Simulation summary

Formula, Case, Theory, Remark, Al-F distance at the transition state (a bond that the reaction forms) [Å], F-H distance at the transition state (a bond that the reaction forms) [Å], O-H distance at the transition state (a bond that the reaction forms) [Å], "F-H distance at the transition state (a bond that the reaction breaks, shorter of two) [Å]", "F-H distance at the transition state (a bond that the reaction breaks, longer of two) [Å]", O-Al distance at the transition state (a bond that the reaction breaks) [Å]
alpha-Al2O3(1-102) bearing 4.1 terminal OH/nm² and 4.1 bridging OH/nm², "etch step *Al + *OH + HF(g) + HF(g) → *Al-F + HF(g) + H2O(g) (HF turning OH into H2O, with a second HF as the proton's relay), 1.22 nm² cell", r2SCAN+rVV10, the saddle covers only a later part of the step, 4.15, 1.44, 0.97, 0.98, 3.63, 2.52